First-principles data

formula, space group, case, theory, electron affinity χ [eV]
kyawthuite (BiSbO4), #15, "(11-1) slab, terminated by O over Bi and O, from the bulk band edges", DFT-r2SCAN, 3.19